DFT results

| crystal | case | functional | remark | quadrupole coupling C_Q of ⁷¹Ga [MHz] | field-gradient asymmetry η |
|---|---|---|---|---|---|
| a-InGaZnO4 (cooling rate 3 K/ps) | Ga atom (bonded to 4 O; 2.71 Å from the defect) at interstitial H (charge -1; as H on metal; nearest metals Zn at 1.5 Å, Ga at 2.5 Å, Ga at 2.7 Å, In at 2.9 Å and Ga at 3.0 Å) | r²SCAN | such values missed their lab check; a learned potential made the glass; usually not the lowest form at this charge; includes a lasting rearrangement of the glass | 11.1 | 0.48 |